Formula	System	Functional	Remark	Result
substrate-free ultrathin film of anatase-type TiO₂ (parent space group I41/amd, (100) orientation, 8 cation layers)	2×1 cell, with 3 × (O added as a peroxide) on each face per 72 Å² cell	one-shot HSE06 on r²SCAN+rVV10 orbitals and geometries	not checked against measurements; one-shot gaps come out too wide in this compound; the k-mesh can miss a band edge	EA (average of both surfaces) 4.00 eV; computed bandgap (counting any surface states) 3.5 eV
a free-standing (100) film of 6 cation layers cut from non-polar orthorhombic (Pbcn) Hf0.5Zr0.5O2	indexed on a 4.9 × 5.7 × 5.2 Å cell, Hf and Zr in alternate planes, with 1 × (O replaced by 2 F) on each face per 30 Å² cell	one-shot HSE06 on r²SCAN+rVV10 orbitals and geometries	not checked against measurements; the k-mesh can miss a band edge	average bulk-based EA of the two surfaces 3.04 eV